Computed values

| Crystal | Space group | System | Method | Remark | E_form [eV] |
|---|---|---|---|---|---|
| TaMoSe3Te | P3m1, No. 156 | neutral Se vacancy (V_Se) (site 2 of 3), 24-atom cell, chemical potentials of the pure elements | r²SCAN+rVV10 | doubtful: it includes the strain energy of another functional's geometry | 3.56 |
| Be4ReGa | F-43m, No. 216 | neutral H in an interstitial position (H_i), 24-atom cell, chemical potentials of the pure elements | DFT (PBEsol) | - | 0.35 |
| Ga7Te10 | R32, No. 155 | neutral Ga vacancy (V_Ga) (site 1 of 3), Te-rich environment, 34 atoms per supercell | MACE-MPA-0+D3(BJ) (machine-learned potential) | - | 1.37 |
| Zn2STe | P3m1, No. 156 | neutral S vacancy (V_S), 36-atom cell, chemical potentials of the pure elements | PET-OMat-S (machine-learned potential) | - | 3.18 |
| CaAg | Cmcm, No. 63 | neutral Ag-on-Ca antisite (Ag_Ca), Ag-rich environment, 24 atoms per supercell | DFT (PBEsol) | - | 0.62 |
| Hf2ZrTiO8 | I-42m, No. 121 | neutral Zr-on-Hf antisite (Zr_Hf), 24-atom cell, chemical potentials of the pure elements | PW91 | doubtful: it includes the strain energy of another functional's geometry | -0.02 |
| In5AlAs6 | Cm, No. 8 | neutral Al interstitial (Al_i), 36-atom cell, chemical potentials of the pure elements | DFT (PBE) | doubtful: it includes the strain energy of another functional's geometry | 2.86 |
| In2GaAs3 | Cm, No. 8 | neutral Ga-on-As antisite (Ga_As) (next to 2 Ga and 2 In), biaxially strained by -1% in the (001) plane, supercell of 30 atoms, pure-element chemical potentials | PBEsol+D3 | doubtful: it includes the strain energy of another functional's geometry | 1.66 |
| Pb2CdSn3Te6 | P4/mmm | neutral Te vacancy (next to 4 Cd and 2 Sn), 24-atom cell, from the pure elements | DFT (PBEsol) | - | 2.07 |
| GeSi2N4 | Pm, No. 6 | neutral Ge vacancy (V_Ge) (site 2 of 2), 42-atom cell, chemical potentials of the pure elements | MACE-MPA-0+D3(BJ) (machine-learned potential) | - | 9.22 |
| SrS2 | I4/mcm, No. 140 | neutral S vacancy (V_S), S-rich environment, 24 atoms per supercell | DFT (LDA) | doubtful: it includes the strain energy of another functional's geometry | 1.69 |
| beta-Bi2Pd | - | neutral Bi vacancy (V_Bi), Pd-rich environment, 27 atoms per supercell | PET-OMat-S (machine-learned potential) | doubtful: it includes the strain energy of another functional's geometry | -0.07 |
| W2MoGeSi5 | Cm, No. 8 | neutral Si vacancy (V_Si) (next to 3 Ge, 1 Mo, 2 Si and 4 W), 27-atom cell, chemical potentials of the pure elements | DFT (PBEsol) | - | 2.57 |
| tetragonal Zn3P2 | - | neutral H in an interstitial position (H_i), P-rich environment, 40 atoms per supercell | DFT (r2SCAN) | doubtful: it includes the strain energy of another functional's geometry | 1.22 |
| NaLiNb2O6 | R3, No. 146 | neutral Nb-on-Na antisite (Nb_Na), 40-atom cell, chemical potentials of the pure elements | MACE-MPA-0 (machine-learned potential) | - | 0.93 |
| MgHgZnTe3 | P3m1, No. 156 | neutral Cu in an interstitial position (Cu_i), 24-atom cell, chemical potentials of the pure elements | DFT (r2SCAN) | doubtful: it includes the strain energy of another functional's geometry | 1.53 |
| Ti2CN | R-3m, No. 166 | neutral Ti vacancy (V_Ti), 28-atom cell, chemical potentials of the pure elements | DFT (LDA) | doubtful: it includes the strain energy of another functional's geometry | 6.64 |
| SiGe | P3m1, No. 156 | neutral Ge vacancy (V_Ge) (site 4 of 4), Ge-rich environment, 32 atoms per supercell | RPBE | - | 3.15 |
| NbWAl6 | P4/mmm, No. 123 | neutral Nb vacancy (V_Nb), 32-atom cell, chemical potentials of the pure elements | DFT (PBEsol) | - | 2.35 |
| WMoS3Te | Imm2, No. 44 | neutral Mo vacancy (V_Mo) (site 1 of 2), 24-atom cell, chemical potentials of the pure elements | PBE+D3(BJ) | - | 6.56 |
| Zn4SSeTe2 | P-42m, No. 111 | neutral Te-on-S antisite (Te_S), 32-atom cell, chemical potentials of the pure elements | DFT (r2SCAN) | - | 0.64 |
| Ge | - | neutral Cu in an interstitial position (Cu_i), 32-atom cell, chemical potentials of the pure elements | BLYP | doubtful: it includes the strain energy of another functional's geometry | 2.67 |
| MgZn2O3 | Cm, No. 8 | neutral Zn vacancy (V_Zn) (site 2 of 4), 36-atom cell, chemical potentials of the pure elements | MACE-MPA-0+D3(BJ) (machine-learned potential) | - | 4.37 |
| MgHfB4 | Pmmm, No. 47 | neutral B vacancy (V_B) (site 1 of 2), 24-atom cell, chemical potentials of the pure elements | DFT (PBE) | doubtful: it includes the strain energy of another functional's geometry | 2.64 |
| LaSbTe | P4/nmm | neutral Te vacancy, 24-atom cell, from the pure elements | MACE-MPA-0 (machine-learned potential) | - | 2.55 |
| SnCdSeTe | R3m, No. 160 | neutral Sn-on-Se antisite (Sn_Se), 28-atom cell, chemical potentials of the pure elements | DFT (PBE) | - | 1.32 |
| HfZr2TiO8 | Pm, No. 6 | neutral Zr vacancy (V_Zr) (site 1 of 2), 24-atom cell, chemical potentials of the pure elements | DFT (PBE) | - | 13.73 |
| Ge4S2SeTe | - | neutral Ge-on-Se antisite (Ge_Se) in a sheet, 32-atom cell, chemical potentials of the pure elements | WC | doubtful: it includes the strain energy of another functional's geometry | 1.81 |
| TaNbCN | Pmm2, No. 25 | neutral C vacancy (V_C), 32-atom cell, chemical potentials of the pure elements | DFT (PBEsol) | - | 1.67 |
| Si | - | neutral O in an interstitial position (O_i), 54-atom cell, chemical potentials of the pure elements | RPBE | doubtful: it includes the strain energy of another functional's geometry | -2.05 |
| BaPd2CTe | Pmm2 | neutral C vacancy, 30-atom cell, from the pure elements | DFT (PBEsol) | - | -1.90 |
| In5GaP6 | P-4m2, No. 115 | neutral P vacancy (V_P) (site 1 of 3), 24-atom cell, chemical potentials of the pure elements | MACE-MPA-0+D3(BJ) (machine-learned potential) | - | 2.35 |